DFT results

formula	space group	functional	density of states at the Fermi energy including spin-orbit interaction [per eV per atom]
Ca3UHf2N6	C2/m	r2SCAN meta-GGA	0.27